Within r²SCAN+rVV10, the reaction MoO2Cl2 → MoO2Cl* + Cl* at a full inhibitor layer of (dimethylamino)trimethylsilane (bound by SiMe3(NMe2) → SiC3H9* + C2H6N*; 1.2 per nm²), less one molecule per cell, on O-precovered W(110) (θ = 0.5 ML, threefold hollows, 2×1 structure) (cell footprint 1.70 nm²) (remark: not checked against measurements) is found to have a final-state energy with products adsorbed, relative to reactants at infinite separation of -2.72 eV.
The reaction O-[C3H9Si]* + NiCp2 → O-Ni(C5H5)* + [C3H9Si]C5H5 (NiCp2 = bis(cyclopentadienyl)nickel) at a full inhibitor layer of (dimethylamino)trimethylsilane (bound by SiMe3(NMe2) + H* → SiC3H9* + C2H7N; 0.7 per nm²) on methylated amorphous SiO2 (a model of SiOCH), with 2.8 Si-CH3 and 1.4 OH per nm² (1.45 nm² cell) was studied in rev-vdW-DF2//r²SCAN+rVV10 (remark: not checked against measurements; one patch of a glass that a learned potential made; the slab may have a lower form), where its final-state energy with products adsorbed, relative to reactants at infinite separation equals 0.82 eV.
The reaction Ru(EtCp)* + H2 → RuH* + EtCpH on amorphous Ta2O5 with 4.7 OH per nm², carrying the product of O-H* + Ru(EtCp)(dmpd) → O-Ru(EtCp)* + Hdmpd (1.27 nm² cell) was studied in rev-vdW-DF2//r²SCAN+rVV10 (remark: not checked against measurements; a structure isn't fully relaxed; one patch of a glass that a learned potential made; the precursor's own reaction is doubtful; the slab has a lower form), where its reaction energy to the fully separated products, referenced to the separated reactants equals 3.97 eV.
The reaction Ru(chd)(CO)2* + H2 → Ru(chd)(CO)2(H2) (which leaves the surface) on amorphous MoO3 with 4.1 OH per nm² (a model of molybdenum's native oxide), carrying the product of Ru(chd)(CO)3 → Ru(chd)(CO)2* + CO (cell footprint 1.46 nm²) was studied in optB88-vdW//r²SCAN+rVV10 (remark: not checked against measurements; one patch of a glass that a learned potential made; the precursor's own reaction is doubtful), where its reaction energy to the fully separated products, referenced to the separated reactants equals 1.56 eV.